Calculated properties

[rev-vdW-DF2//r²SCAN+rVV10] clean InAs(001)-β2(2×4), neutral Al atom on In's site, 2.96 nm² cell (remark: r2SCAN+rVV10 missed its lab check): segregation energy from layer 6 to a fourfold site in layer 2, negative if favored = 0.25 eV, energy change on moving the atom from the sixth atomic layer to a threefold second-layer site, negative if favourable = 0.41 eV, ΔE_seg (L6 → L4), <0 favourable = -0.02 eV